{"compound": "PtNiSi2 (0 1 0) surface", "space_group": "No. 31", "system": "thickness t = 10.8 Å", "method": "GGA-PBE", "density of states within about 0.2 eV of the Fermi level [states/eV per atom]": 0.352}